| compound | symmetry | system | theory | result | observed |
|---|---|---|---|---|---|
| orthorhombic Sn₂NbLa | Cmcm | - | DFT (r2SCAN) | ρ 7.14 g/cm³; decomposition energy ΔEd (compound minus competing phases) 66 meV atom⁻¹; cohesive energy 4.77 eV atom⁻¹; DOS at EF 0.57 per eV per atom | - |
| monoclinic In₃Te₄Br | Cm | - | r2SCAN+rVV10 | ρ 5.37 g/cm³; decomposition energy ΔEd (compound minus competing phases) 12 meV atom⁻¹; cohesive energy 2.94 eV atom⁻¹ | - |
| trigonal GaCu₃O₆ | P-3m1 | - | DFT (r2SCAN) | ρ 5.81 g/cm³; cohesive energy 4.01 eV atom⁻¹ | - |
| LaHfFe2 | P2/m | - | DFT (r2SCAN) | ρ 8.96 g/cm³; decomposition energy ΔEd (compound minus competing phases) 46 meV atom⁻¹; cohesive energy 5.05 eV atom⁻¹; DOS at EF 0.66 per eV per atom | - |
| cubic cobalt digermanide (CoGe₂) | Fm-3m | - | DFT (r2SCAN) | ρ 7.72 g/cm³; cohesive energy 4.17 eV atom⁻¹; DOS at EF 0.415 per eV per atom | CoGe2 (face-centered orthorhombic): density = 7.5 g/cm³ |
| rhombohedral Sn₃InSb | R3m | - | r2SCAN+rVV10 | ρ 5.65 g/cm³; decomposition energy ΔEd (compound minus competing phases) 13 meV atom⁻¹; cohesive energy 3.23 eV atom⁻¹; DOS at EF 0.01 per eV per atom | - |
| monoclinic WPtSe₃ | P2₁/c | - | r2SCAN+rVV10 | ρ 9.51 g/cm³; decomposition energy ΔEd (compound minus competing phases) 77 meV atom⁻¹; cohesive energy 4.97 eV atom⁻¹ | - |
| trigonal ordered Hg₀.₄Cd₀.₆Se | P3m1 | - | r2SCAN+rVV10 | ρ 6.57 g/cm³; decomposition energy ΔEd (compound minus competing phases) 10 meV atom⁻¹; cohesive energy 2.43 eV atom⁻¹; DOS at EF 0.00 per eV per atom | - |
| monoclinic NbBiO₃ | P2₁/c | - | r2SCAN+rVV10 | ρ 7.42 g/cm³; decomposition energy ΔEd (compound minus competing phases) 54 meV atom⁻¹; cohesive energy 5.83 eV atom⁻¹; DOS at EF 0.04 per eV per atom | - |
| cubic MnTi | Pm-3m | - | DFT (r2SCAN) | ρ 6.14 g/cm³; decomposition energy ΔEd (compound minus competing phases) -16 meV atom⁻¹; cohesive energy 4.08 eV atom⁻¹; DOS at EF 0.87 per eV per atom | - |
| inverse spinel nickel aluminate | Imma | - | r2SCAN+U | ρ 4.43 g/cm³; decomposition energy ΔEd (compound minus competing phases) 61 meV atom⁻¹ | NiAl2O4 (Fd-3m): density = 4.45 g/cm³ (293 K) |
| Ti2Mo3Al5 | Cm | - | DFT (r2SCAN) | ρ 5.61 g/cm³; decomposition energy ΔEd (compound minus competing phases) 50 meV atom⁻¹; cohesive energy 4.76 eV atom⁻¹; DOS at EF 0.47 per eV per atom | - |
| rhombohedral Tc₃GaCu₃YO₁₂ | R-3 | - | r2SCAN+U | ρ 6.65 g/cm³; decomposition energy ΔEd (compound minus competing phases) 29 meV atom⁻¹ | - |
| triclinic Hf₂GaO₄ | P1 | - | DFT (r2SCAN) | ρ 8.96 g/cm³; decomposition energy ΔEd (compound minus competing phases) 90 meV atom⁻¹; cohesive energy 7.02 eV atom⁻¹; DOS at EF 0.06 per eV per atom | - |
| rhombohedral ZrIn₂SrN₄ | R3m | - | DFT (r2SCAN) | ρ 6.40 g/cm³; decomposition energy ΔEd (compound minus competing phases) 43 meV atom⁻¹; cohesive energy 4.72 eV atom⁻¹ | - |
| cubic AlFeNaH₆ | F-43m | - | DFT (r2SCAN) | ρ 2.46 g/cm³; decomposition energy ΔEd (compound minus competing phases) 213 meV atom⁻¹; cohesive energy 2.59 eV atom⁻¹ | - |
| hexagonal TaSc₂S₅ | P6₃/mmc | - | r2SCAN+rVV10 | ρ 4.30 g/cm³; decomposition energy ΔEd (compound minus competing phases) 113 meV atom⁻¹; cohesive energy 5.74 eV atom⁻¹; DOS at EF 0.23 per eV per atom | - |
| Sr2Mg3S5 | I4/mmm | - | DFT (r2SCAN) | ρ 2.85 g/cm³; decomposition energy ΔEd (compound minus competing phases) 267 meV atom⁻¹; cohesive energy 4.07 eV atom⁻¹ | - |
| tetragonal Mo₃Er | P4/nmm | - | DFT (r2SCAN) | ρ 10.08 g/cm³; decomposition energy ΔEd (compound minus competing phases) 53 meV atom⁻¹; DOS at EF 0.78 per eV per atom | - |
| triclinic Os₂Na₃Sb₅ | P1 | - | DFT (r2SCAN) | ρ 6.80 g/cm³; decomposition energy ΔEd (compound minus competing phases) 189 meV atom⁻¹; cohesive energy 3.32 eV atom⁻¹ | - |
| rhombohedral NiCdMgCa₄S₇ | R3m | - | DFT (r2SCAN) | ρ 3.35 g/cm³; decomposition energy ΔEd (compound minus competing phases) 84 meV atom⁻¹; cohesive energy 4.35 eV atom⁻¹ | - |
| trigonal Be₂VP₂O₈ | P-3 | - | r2SCAN+U | ρ 3.24 g/cm³; decomposition energy ΔEd (compound minus competing phases) -27 meV atom⁻¹ | - |
| orthorhombic CrMn₂S₃ | Ibam | - | DFT (r2SCAN) | ρ 3.57 g/cm³; decomposition energy ΔEd (compound minus competing phases) 56 meV atom⁻¹; cohesive energy 4.13 eV atom⁻¹ | - |
| monoclinic Y₂C₃Sb | Cm | non-spin-polarized | r2SCAN+rVV10 | ρ 5.14 g/cm³; cohesive energy 6.31 eV atom⁻¹; DOS at EF 0.192 per eV per atom | - |
| orthorhombic manganese phosphide | - | - | DFT (r2SCAN) | ρ 5.78 g/cm³; decomposition energy ΔEd (compound minus competing phases) -44 meV atom⁻¹; cohesive energy 3.87 eV atom⁻¹; DOS at EF 0.47 per eV per atom | density = 5.71 g/cm³ |
| GeSi | P3112 | no spin | DFT (r2SCAN) | ρ 3.62 g/cm³; cohesive energy 4.21 eV atom⁻¹ | - |
| monoclinic V₂SrH₇ | C2/c | - | DFT (r2SCAN) | ρ 3.35 g/cm³; decomposition energy ΔEd (compound minus competing phases) -20 meV atom⁻¹ | - |
| orthorhombic NiCo₃ | Pmmn | - | DFT (r2SCAN) | ρ 9.23 g/cm³; decomposition energy ΔEd (compound minus competing phases) 6 meV atom⁻¹; cohesive energy 4.72 eV atom⁻¹; DOS at EF 0.54 per eV per atom | - |
| monoclinic PdCo₄ | C2/c | - | r2SCAN+rVV10 | ρ 9.86 g/cm³; decomposition energy ΔEd (compound minus competing phases) 74 meV atom⁻¹; cohesive energy 4.81 eV atom⁻¹; DOS at EF 0.85 per eV per atom | - |
| Sr2Ca2Cu2Fe2O9 | P4/mmm | - | r2SCAN+U | ρ 5.05 g/cm³; decomposition energy ΔEd (compound minus competing phases) 18 meV atom⁻¹ | - |
| Ni2TeS | R3m | - | r2SCAN+rVV10 | ρ 7.13 g/cm³; decomposition energy ΔEd (compound minus competing phases) 69 meV atom⁻¹; cohesive energy 4.15 eV atom⁻¹; DOS at EF 0.52 per eV per atom | - |
| trigonal BiCo₅Ti | P-3 | - | DFT (r2SCAN) | ρ 9.08 g/cm³; decomposition energy ΔEd (compound minus competing phases) 78 meV atom⁻¹; cohesive energy 4.41 eV atom⁻¹; DOS at EF 0.57 per eV per atom | - |